Computed values

Compound	Symmetry	Case	Theory	Work function φ [eV]
(0001)-oriented divanadium carbide surface	P-3m1	-	DFT-r2SCAN	4.8
LaPd4Ag	Cmmm	(130) surface	DFT-r2SCAN	4.1
(21-31)-oriented Ca₂MgPd₃ surface	R-3m	-	DFT-r2SCAN	3.1
(110)-oriented Ta₉Ir₈AuGa₂Ge₇ surface	Imm2	-	DFT-r2SCAN	4.2